First-principles data

crystal; symmetry; method; net moment [μB/atom]
La2HCl3; C2/m; r2SCAN+rVV10; 0.0